{"compound": "tetragonal Sr2CaTi2O7", "space_group": "I4mm", "method": "MACE-MPA-0 (machine-learned potential)", "lowest optical phonon at the zone centre (negative if imaginary) [cm⁻¹]": -64.87}
{"compound": "tetragonal zirconium oxide", "method": "mBJ", "remark": "doubtful", "hole mass (harmonic mean over directions) [m_e]": 1.512}
{"compound": "Cd4SSe2Te", "space_group": "Pm", "system": "+0.75% uniaxial strain along [010]", "method": "GGA-PBE", "volume [Å³ per atom]": 30}
{"compound": "cubic BaSrZr2O6", "space_group": "Fm-3m", "system": "under biaxial strain of -1.6% in the (001) plane", "method": "DFT-LDA", "energy relative to the unstrained cell [meV/atom]": 9.831, "mean in-plane stress, positive in tension [GPa]": -7.082}
{"compound": "hexagonal Zn3B2Ge3C2", "space_group": "P-6m2", "method": "GGA-PBEsol", "energy of formation [eV per atom]": 0.7}
{"compound": "monoclinic In5AlP6", "space_group": "Pm", "system": "under biaxial strain of +1% in the (001) plane", "method": "HSE06@PBE", "calculated band gap [eV]": 1.4}
{"compound": "trigonal CoZn5O6", "space_group": "P3m1", "system": "under biaxial strain of +2% in the (0001) plane", "method": "GGA-PBE", "remark": "doubtful", "density of states within about 0.4 eV of the Fermi level [states/eV per atom]": 0.106, "spin polarisation near the Fermi level [%]": -81.64}
{"compound": "hexagonal MoNbS4", "space_group": "P-6m2", "method": "PBE+D3(BJ)", "lattice constant a [Å]": 3.226, "lattice constant c [Å]": 11.97, "density [g/cm³]": 4.881, "mean distance to the nearest neighbour [Å]": 2.433, "shortest distance from S to its first shell of neighbours [Å]": 2.415, "longest distance from S to its first shell of neighbours [Å]": 2.451}